Calculated properties

[DFT-PBEsol] Ni2In3 (space group P-3m1), (10-10) surface, 7.5 Å film: surface energy per unit area = 1.4 J/m²
[DFT-PBEsol] BGaSb2 (space group #160), (11-20) surface, 6.0 Å film: surface energy per unit area = 0.5 J/m²